Calculated properties

Compound	Symmetry	Method	Result
tetragonal Cu10Fe2Sb4S13	I-42m	HSE06	calculated least direct gap 1.49 eV
trigonal SrNiOsO6	P312	r²SCAN+U	magnetic moment 0.22 μB/atom